Task: estimate the DFT-PBE result for Cu2GaInO4 (#164).
Answer: me* 0.45 m₀